Computed values

[PBEsol] CaPtAs in Pmc21: volume per atom = 20.9 Å3/atom
[HSE06] Rh4Zn2SnSi in P4/mmm, #123: near-Fermi-level density of states (DOS, window half-width ≈ 0.4 eV) = 0.251 states/eV per atom
[mTASK] α-PbO2, gallium atom occupying a lead lattice site, 1-in-8 replacement: M_tot per cell = 1 μB, highest spin magnetic moment among all atomic sites = 0.496 μB
[HSE06] NiAs-type PtSn in P63/mmc, Cu substituting for Sn, 1 in 16: substitution energy E_sub = 1.51 eV
[PBEsol] Ta6WCo5 in Immm, #71 (remark: not the ground state): heat of formation = -0.09 eV atom⁻¹
[PET-OMAD-S (machine-learned potential)] LaPd2Ga2 in P4/nmm, (100) surface, 6.6 Å film: surface energy = 1.04 J/m²
[HSE06] Ag8In (100) surface in I4/mmm, #139, film thickness 13.0 Å: computed E_gap = 0.00 eV
[r2SCAN] LaRuFeP2 in I-4m2, #119, hafnium atom occupying a lanthanum lattice site, 1-in-5 replacement: a-axis length = 3.928 Å, lattice constant c = 10.37 Å, average distance from the impurity site to the 16 nearest atoms = 3.146 Å, relative change in volume per atom = -5.307 %
[optB88-vdW] FeIr3Ga2 (101) surface in P4/mmm, #123, film thickness 11.4 Å: net spin moment = 0.62 μB per atom
[r2SCAN] Zr4Ru in P-1, #2: near-Fermi-level density of states (DOS, window half-width ≈ 0.4 eV) = 1.012 states/eV per atom, Hill shear modulus = 48.70 GPa, E_VRH = 127.8 GPa, VRH Poisson's ratio = 0.312, polycrystalline longitudinal sound velocity = 4.883 km/s, transverse elastic wave velocity in the polycrystal = 2.553 km/s
[HSE06] SrTeH6 in C2/m, #12: computed E_gap = 2.17 eV
[PBEsol] ZnSiO3 in Pnma, #62, indium atom occupying a silicon lattice site, doped with 25% indium (remark: doubtful: the moment doesn't fit the electron count, so bands are partly filled on this k-mesh): computed widest DOS gap near the Fermi level EF = 2.396 eV, computed highest occupied to lowest unoccupied eigenvalue gap = 0.000 eV
[mBEEF] Hf3CrAl2C2 in P3m1, #156, neutral vacant aluminum site (12-fold site), 32-atom host supercell, chemical potentials taken from the elemental phases (remark: doubtful: it includes the strain energy of another functional's geometry): ΔEf = 3.02 eV
[r2SCAN] Fe2Co2Ni (110) surface in I4mm, #107, film thickness 3.5 Å: net spin moment = 2.17 μB per atom
[r2SCAN] hR24-WB3, aluminum atom occupying a boron lattice site, 1-in-24 replacement: a-axis length = 5.291 Å, lattice constant c = 9.398 Å, average distance from the impurity site to the 3 nearest atoms = 1.977 Å, relative change in volume per atom = 3.522 %
[PBEsol] Ba3HfFe2O9 in P-3m1, neutral Ba vacancy (site 1 of 2), 30-atom cell, from the pure elements (remark: doubtful: two programs disagree under PBEsol): ΔEf = 8.18 eV
[BEEF-vdW] ZrNiSi2 in Cmcm, #63 (remark: doubtful: it includes the strain energy of another functional's geometry): heat of formation = -0.71 eV atom⁻¹
[HSE06] Li3Tl2Br5 in C2/m, #12, neutral vacant bromine site (site 3 of 3), 30-atom simulation cell: computed widest DOS gap near the Fermi level EF = 2.661 eV, computed highest occupied to lowest unoccupied eigenvalue gap = 0.575 eV, M_tot per cell = 1 μB, highest spin magnetic moment among all atomic sites = 0.162 μB
[PBEsol] kotulskite (PdTe) in P63/mmc, Br substituting for Te, 1 in 16: near-Fermi-level density of states (DOS, window half-width ≈ 0.4 eV) = 0.525 states/eV per atom
[PBEsol+DMFT] FeIr2Ni (100) surface in I-4m2, #119, film thickness 3.6 Å: largest persistent d-electron local moment in the paramagnet = 2.733 μB, highest instantaneous on-site magnetic moment of the d electrons = 2.904 μB
[PBEsol+DMFT] BaMn2Ge2 in I4/mmm, #139: largest persistent d-electron local moment in the paramagnet = 2.478 μB, highest instantaneous on-site magnetic moment of the d electrons = 2.961 μB
[PBEsol] Cr in Im-3m, #229, yttrium on a lattice site, 1-in-32 replacement: near-Fermi-level density of states (DOS, window half-width ≈ 0.4 eV) = 0.770 states/eV per atom
[PBEsol] Mg2Au4CuSn in R-3m, #166, neutral vacant magnesium site, 32-atom host supercell, chemical potentials taken from the elemental phases: ΔEf = 1.06 eV
[r2SCAN] AgCuAl6 in Fm-3m, #225, neutral oxygen interstitial defect, 32-atom host supercell, chemical potentials taken from the elemental phases: ΔEf = -3.66 eV